DFT results

compound; space group; case; method; remark; orientationally averaged effective hole mass (harmonic average) [mₑ]
TiSiO4; Cmmm, #65; -; mBJ; -; 2.024
Al2Hg3S6; R3, #146; -; PBEsol; -; 0.597
Bi3SbS3Te3; R3m; +2% uniaxial strain along [1-100]; r2SCAN; -; 0.291
HfGeO4; P-4m2, #115; at 4 GPa; LDA; doubtful; 1.595
Cd3ZnS4; Pm; on the lattice of Cd3ZnSe4; LDA; -; 0.266
Sn3HfO8; C222, #21; -; r2SCAN; doubtful; 2.785
AgLi7O4; P-43m, #215; -; PBE+D3(BJ); -; 1.837
LiAsO2; P3m1, #156; -; r2SCAN+D3(BJ); -; 0.497